{"formula": "AsLi3(10-10) slab", "sg": "P63/mmc", "case": "terminated by half a layer of Li over Li2As, from the bulk band edges", "xc": "DFT (r2SCAN)", "ionization potential [eV]": 3.06}
{"formula": "ErNaS2", "sg": "R-3m", "case": "interstitial H atom (H_i)", "xc": "DD-RSH-CAM", "remark": "4f levels left out", "trap level Et − Ev (-1/+1) [eV]": 2.58, "trap depth Ec − Et (-1/+1) [eV]": 1.35}
{"formula": "Hg3S4Zn", "sg": "P-43m", "case": "S-on-Zn antisite defect (S_Zn)", "xc": "hybrid DFT (HSE06)", "trap level Et − Ev (+2/+4) [eV]": 0.08, "trap depth Ec − Et (+2/+4) [eV]": 0.97, "trap level Et − Ev (+1/+2) [eV]": 0.29, "trap depth Ec − Et (+1/+2) [eV]": 0.75, "trap level Et − Ev (0/+1) [eV]": 0.70, "trap depth Ec − Et (0/+1) [eV]": 0.34}
{"formula": "HfZrO4", "sg": "Pc", "case": "W on Hf's site next to Y on Zr's site, an ordered alloy", "xc": "hybrid DFT (HSE06)", "remark": "some electrons of W_Hf–Y_Zr(-7) may be the host's own; W_Hf–Y_Zr(-7) may not be converged; some electrons of W_Hf(-6) may be the host's own; W_Hf(-6) may not be converged; the host may rearrange around W_Hf(-6)", "association energy (energy cost of separating the pair) for Fermi energy at the conduction band edge [eV]": -0.37}